| Crystal | Symmetry | Case | Theory | Remark | Net magnetic moment [μB/atom] | lab value |
|---|---|---|---|---|---|---|
| La$_2$PdCuO$_6$ | - | (11-20) surface slab, about 8 Å thick | hybrid DFT (HSE06) | - | 0.10 | - |
| half-Heusler MnPtSn | F-43m | - | r²SCAN+rVV10 | - | 1.27 | saturation moment per atom 1.14 μB (C1b) |
| Heusler Co$_2$MnGa | Fm-3m | (110) face, 4.0 Å film | DFT (r2SCAN) | - | 1.68 | - |
| PuBr$_3$ (plutonium tribromide) | Cmcm | freestanding sheet, 1 layer | LDA+U | - | 1.25 | - |
| MgHf2Ni2 | - | (100) film, about 7 Å thick (on the ordered crystal's own axes), with Ti for the outermost Hf | DFT (r2SCAN) | - | 0.27 | - |
| copper(II) molybdate-III | P-1 | (001) face, 5.8 Å film | DFT (r2SCAN) | not the ground state; doubtful: two programs disagree under PBEsol | 0.17 | - |
| Fe$_9$Al$_7$In$_5$ | P1 | - | DFT (PBEsol) | - | 0.81 | - |
| Heusler MnCo2Sb | Fm-3m | - | DFT (r2SCAN) | - | 1.50 | - |
| TiAlIr2Co8 | P-4m2 | - | WC | - | 1.06 | - |
| Co$_3$PdNi$_3$ | I4mm | (100) face, 6.3 Å film | DFT (PBEsol) | - | 1.10 | - |
| MnS$_2$O$_6$F$_2$ (manganese(II) fluorosulfate) | P-3 | freestanding sheet, 1 layer | HSE06+D3(BJ) | - | 0.45 | - |
| NpO2F2 | R-3m | sheet, 2 layers | rVV10+SOC | - | 0.16 | - |